{"compound": "AlPbY4Zn4", "space_group": "P4/m, No. 83", "method": "HSE", "remark": "doubtful: it includes the strain energy of another functional's geometry", "mixing enthalpy with respect to P4/mbm Y2Zn2Pb and P4/mbm Y2Zn2Al [meV/atom]": -15.33}